## decomposition of surface-bound CCCHO to surface-bound CCCO and hydrogen adatom on Rh(100)
optB88-vdW//rev-vdW-DF2 results
remark: the same calculation in rev-vdW-DF2 missed its lab check
activation barrier relative to the adsorbed reactant: 0.98 eV